One triplet O2 molecule in densified a-SiO₂ (lowest-energy solute site in one amorphous cell, centred 2.47 Å from the nearest atom of the solute-free host, minimum solute–host separation r(O–O) = 2.65 Å) was studied in r2SCAN on r2SCAN+rVV10 geometries (remark: not checked against measurements; the glass is a bond-switching model; the search can miss sites where the gas takes an electron or reacts), where its solution energy (from the free gas, negative if bound) equals 0.33 eV.
a free-standing (-101) film of 8 cation layers cut from monoclinic (P21/c) Hf0.5Zr0.5O2 (Hf and Zr in alternate planes, with 3 × (O added as a peroxide) on each face per 35 Å² cell) was studied in PBEsol on r2SCAN+rVV10 geometries (remark: not checked against measurements), where its surface energy (mean of both faces, relative to the crystal and free O2 at 0 K) equals 1.91 J/m2, its energy relative to the bulk monoclinic (P21/c) phase and free O2 at 0 K equals 520.7 meV per cation, its energy change from the bare film (per O added as a peroxide, taking up O2, negative if favorable) equals 0.366 eV and its magnitude of the difference between its faces' vacuum levels equals 0.00 eV.
Within ωB97M-V//r2SCAN+rVV10, the reaction Mg* + PMe3(g) → Mg(PMe3)* at a top Mg atom (originally bonded to 5 Cl) on MgCl₂(101̄4) slab (1.56 nm² supercell) (remark: not checked against measurements) is found to have a reaction energy of the ligand's uptake of -1.11 eV.
vacancy-compensated Mg-doped Pca2₁ Hf₀.₅Zr₀.₅O₂, Mg on 3.12% of cation sites and vacancies on 1.56% of O sites (film orientation (001), biaxial strain -1%, alloy model: one Zr₁₆Hf₁₅MgO₆₃ SQS, domain state: single, tensor axes: 1 = long axis, 3 = P direction from the fluorite reference) was studied in DFT (r2SCAN) (remark: not checked against measurements), where its elastic constant C11 equals 395 GPa, its elastic constant C22 equals 397 GPa, its elastic constant C33 equals 407 GPa, its elastic constant C23 equals 138 GPa, its elastic constant C13 equals 120 GPa and its elastic constant C12 equals 163 GPa.